Computed values

* θ-Al<sub>2</sub>O<sub>3</sub> (C2/m), H interstitial complexed with a H interstitial, charge +1, spin 1/2, about C1 symmetry, nucleus: O with 3 Al at 1.74 to 1.83 Å, 2.46 Å from the atom with the most spin: HSE06 hybrid DFT (remark: this charge is never the stable one) Fermi contact hyperfine coupling a<sub>iso</sub> of ¹⁷O -31.2 MHz, electron–nuclear dipolar coupling constant T for ¹⁷O (A∥ = A<sub>iso</sub> + 2T) -7.07 MHz, ¹⁷O quadrupolar coupling constant C<sub>Q</sub> 3.55 MHz, EFG asymmetry parameter η 0.28, Voronoi spin population of the atom 0.041 electrons, integrated s spin density inside the atomic PAW sphere 0.004 electrons
* Al2 Au1 (Fm-3m), B at a vacancy trap on the Au sublattice: PBEsol on rescaled r²SCAN geometries (remark: not checked against measurements; the lowest interstitial has a host atom off its site, which may take a high barrier to reach) base-10 logarithm of the number of vacancies per host atom needed to bind half of the boron atoms at 100 °C -45.3, base-10 logarithm of the number of vacancies per host atom needed to bind half of the boron atoms at 400 °C -25.0, base-10 logarithm of the number of vacancies per host atom needed to bind half of the boron atoms at 800 °C -15.6
* Nb1 Si2 (P6<sub>2</sub>22), vacancy-mediated migration of Ru, substituting for Nb, as a complex with a vacant Nb site: RPBE on r²SCAN geometries (remark: not checked against measurements; an upper bound; activation energies built on it missed their lab check) diffusion barrier along [001] 4.87 eV, upper bound on the barrier to 3D long-range migration, E<sub>m</sub> 5.21 eV, E<sub>saddle</sub>,max (solute hops) − E<sub>min</sub> (solute–vacancy pair) 4.01 eV
* formation of Al(OH)(NH<sub>2</sub>)<sub>2</sub>(NH<sub>3</sub>) and Al(NH<sub>2</sub>)<sub>3</sub>(NH<sub>3</sub>) from H<sub>2</sub>O and Al(NH<sub>2</sub>)<sub>2</sub>(NH<sub>3</sub>)(NHAl(NH<sub>2</sub>)<sub>2</sub>(NH<sub>3</sub>)) in an aqueous medium, undissociated solutes at 1 mol L⁻¹ in pure water, no explicit solvent molecules: DLPNO-CCSD(T)/CBS//B3LYP-D4 plus ωB97M-V/SMD solvation (remark: checked against only a few measurements) reaction Gibbs energy Δ<sub>r</sub>G at 25 °C -53.3 kJ/mol
* AbbA BcA-stacked parallel MgBr<sub>2</sub>-on-GaSe heterobilayer, sites labeled bottom to top, uppercase for anions and lowercase for cations, strained to the same lattice parameter: rev-vdW-DF2 (remark: not checked against measurements) ΔV (top vacuum − bottom vacuum) 108.3 mV, interlayer shear phonon frequency with the layers treated as rigid 13.3 cm⁻¹, out-of-plane rigid-layer mode frequency 27.9 cm⁻¹
* single F adatom on a MoTe<sub>2</sub> monolayer: r²SCAN+rVV10 (remark: may depend on the cell and k-mesh) shortest interatomic distance to Te at the top of the lowest hopping barrier 2.54 Å, adatom height at the transition state of the easiest hop, relative to the clean surface's outermost atom 1.55 Å, net atomic charge from Bader analysis at the saddle of the easiest hop -0.76 e, absolute value of the Hirshfeld-projected spin moment on the adatom, easiest-hop TS 0.01 μ_B
* B1 N1 (P6<sub>3</sub>mc), wurtzite, uniaxial tension along [0001], all other stress components relaxed: r2SCAN meta-GGA E<sub>strain</sub> at tensile strain ε = 1% 1.8 meV/atom, E<sub>strain</sub> at tensile strain ε = 2.5% 11.2 meV/atom, E<sub>strain</sub> at tensile strain ε = 5% 41.5 meV/atom, E<sub>strain</sub> at tensile strain ε = 7.5% 85.0 meV/atom, E<sub>strain</sub> at tensile strain ε = 8.8% 109.4 meV/atom, E<sub>strain</sub> at tensile strain ε = 10% 133.8 meV/atom
* amorphous solid Ni<sub>2</sub>Si, MQ model, ferromagnetic initialisation, without lattice vibrations, both spin channels conducting in parallel: PBEsol + Kubo-Greenwood (remark: this method missed its lab check on glasses; a learned potential made the glass) resistivity at 0 K 123 micro-ohm cm
* cubic In<sub>2</sub>O<sub>3</sub>, Ir substituting for In, on In bonded to 6 O at 2.18 Å on average, magnetization 2 μB per cell at charge +2 and 1 μB per cell at charge +1: HISS ΔQ (+2/+1) 1.78 amu^½ Å, peak atomic displacement for the +2/+1 charge-state pair 0.14 Å
* gas-phase oxidative-addition pathway from Pt(CH<sub>3</sub>)<sub>2</sub>(CO) + CH<sub>3</sub>CH<sub>2</sub>I to Pt(C<sub>2</sub>H<sub>5</sub>)(CH<sub>3</sub>)<sub>2</sub>I(CO): PBE0-D3(BJ)//ωB97X-D3(BJ) (remark: the same calculation in ωB97M-V missed its lab check on activation energies; backside and radical paths weren't searched) ΔH‡(298 K) relative to separated reactants on the singlet surface 27.6 kJ/mol
* reconstructed NH<sub>2</sub>,NH-terminated amorphous Si<sub>3</sub>N<sub>4</sub> after addition of HF at 6.9 per nm², recoil ejection of SiF2(NH2)(NH3) from the surface, kick along the outward normal to the group fragment of 1 Si, 2 F, 2 N and 5 H as a whole, which has 1 Si-N bond to the surface and whose Si lies 1.24 Å below the highest atom, 1.16 nm² cell at 0 K: HSE06 on r²SCAN geometries (remark: not checked against measurements; a learned potential made the glass) frozen-atom removal energy (to take neutral fragment of 1 Si, 2 F, 2 N and 5 H far away with every atom frozen) 5.67 eV
* adsorbate-free Nb(110), reaction WCl5 → WCl4* + Cl* (dissociative adsorption), 1.23 nm² surface cell: r²SCAN+rVV10 (remark: not checked against measurements; other bonds change too) reaction energy ΔE, separated reactants → product -8.76 eV
* 6-layer WSe<sub>2</sub> stacked as AbA BcB CaC AbA CaC AbA (anion sites upper case, cation sites lower case), stacking notation starts at the bottom, capitals mark anions: HSE06 on r²SCAN+rVV10 geometries (remark: not checked against measurements) layer 6 contribution to the VBM (layers counted from the bottom) 5 %, conduction band minimum at 0.56 of the way along Γ–K relative to the top vacuum level -3.660 eV, fraction of the CBM probability density in layer 1 from the bottom 18 %, fraction of the CBM probability density in layer 2 from the bottom 32 %, fraction of the CBM probability density in layer 3 from the bottom 26 %, fraction of the CBM probability density in layer 4 from the bottom 14 %
* reaction MoH2Cp2(g) + 10 O2(g) → Mo(s) + 10 CO2(g) + 6 H2(g): rev-vdW-DF2 (remark: this method missed its lab check, putting depositions too far uphill) electronic energy change of the reaction, ΔE -40.46 eV, reaction Gibbs energy at 200 °C with all gaseous species at partial pressures of 1 bar -43.71 eV, reaction Gibbs energy at 300 °C with all gaseous species at partial pressures of 1 bar -44.26 eV, reaction Gibbs energy at 400 °C with all gaseous species at partial pressures of 1 bar -44.83 eV
* Si(100)-(2×1):Br with one Br per dimer Si atom, one impact of a neutral 25 eV Cl atom, normal incidence at 0 K, aimed 0.1 Å off the highest Si, the path missing an Br 2.1 Å above the top by 0.77 Å and a top-level Si by 0.10 Å: PBEsol on r²SCAN geometries (remark: not checked against measurements; one trajectory, not a mean) net impact-induced energy change after slab relaxation, counting departed species at rest and taking the unimpacted slab plus free projectile as zero 3.22 eV
* molybdenum on Ru sites in the RuAl(110) / Si-terminated 3C-SiC(111) coincidence interface, solute coverage 1 atom per 1.64 nm², 13:20 coincidence cell, 16.1° rotation, SiC strained 0.8% and -1.3%: RPBE (remark: the same calculation in r2SCAN missed its lab check; an idealized interface, with no sites tried inside the SiC) Rice-Wang strengthening energy per solute atom (positive = strengthening, negative = embrittling), solute remaining on the RuAl surface -0.32 eV
* alpha-quartz SiO<sub>2</sub>, C substituting for Si complexed with Zr substituting for Si, charge -1, spin 1/2, about C1 symmetry, nucleus: Si with 4 O at 1.60 to 1.62 Å, 2.54 Å from the atom with the most spin: r²SCAN on HSE06 geometries (remark: a lower, rearranged state exists; the isotropic part lacks core polarization) Si-29 contact hyperfine constant -22.2 MHz, A<sub>dip</sub>(²⁹Si) (A∥ = A<sub>iso</sub> + 2A_dip) -2.09 MHz
* Al1 Rh1 (Pm-3m), vacancy-mediated migration of Sc, substituting for Al, as a complex with a vacant Al site: PBEsol on r²SCAN geometries (remark: not checked against measurements) E<sub>b</sub>(solute–vacancy), with E<sub>b</sub> > 0 for attraction 0.03 eV
* hydroxylated monoclinic ZrO2(001), with 7.5 bridging OH per nm², reaction O-H* + O-Ta(NMe2)4* → (O)2Ta(NMe2)3* + HNMe2 (later ligand exchange; following O-H* + Ta(NMe2)5 → O-Ta(NMe2)4* + HNMe2; the grafted Ta is bonded to two O of the surface), 1.07 nm² cell: RPBE//r²SCAN+rVV10 (remark: r2SCAN+rVV10 missed its lab check on barriers; other bonds change too) maximum rise in energy from any state to a later one on the full reaction and desorption profile 0.00 eV
* aqueous Hf(OSiH3)2(OH)-OSiH3, before any attack on the bond shown by the dash: B3LYP-D4/C-PCM distance between the central Hf and the leaving O 1.974 Å
* amorphous 3:2:1 indium-gallium-zinc oxide, O atom (bonded to 2 In and 1 Ga; 2.75 Å from the defect) at an O vacancy with one H 2.0 Å away (charge -1; as H on metal; the missing O was bonded to 3 In and 1 Ga; the metals nearest to the vacant site are Ga at 1.8 Å, In at 1.8 Å, In at 2.2 Å, In at 2.4 Å and Ga at 3.8 Å): LAK on r²SCAN geometries (remark: such values missed their lab check; a learned potential made the glass; it may ionize in a larger cell; metals trap two of the electrons, and in HSE06 such forms are almost never as stable as charge +1) oxygen-17 quadrupolar coupling C_Q 4.56 MHz
* the gas-phase dissociative ionization e⁻ + Al(NMe2)2 → Al(NMe2) + NMe2⁺ (rearranged) + 2 e⁻: B2GP-PLYP-D3(BJ)//ωB97X-D3(BJ) (remark: not checked against measurements) thermochemical threshold at 0 K 7.74 eV
* tetragonal SrTiO3 (I4/mcm), Tc on Ti's site, net spin 2 μB at charge +1 and 3 μB at charge 0: DD-r²SCAN (remark: depends on the cell's size; may include a distortion of the host itself) (+1/0) charge transition level above the VBM 1.72 eV, donor ionization energy (+1/0) 2.03 eV
* gaseous PdOBr, name: bromooxopalladium: G0W0@ωB97X-D3(BJ)//ωB97X-D3(BJ) (remark: not checked against measurements) electron binding energy of occupied level 7, numbered downward from the highest with degenerate levels taken together 12.8 eV, electron binding energy of occupied level 8, numbered downward from the highest with degenerate levels taken together 13.3 eV, electron binding energy of occupied level 9, numbered downward from the highest with degenerate levels taken together 13.5 eV, electron binding energy of occupied level 10, numbered downward from the highest with degenerate levels taken together 14.8 eV, electron binding energy of occupied level 11, numbered downward from the highest with degenerate levels taken together 16.0 eV, electron binding energy of occupied level 12, numbered downward from the highest with degenerate levels taken together 16.7 eV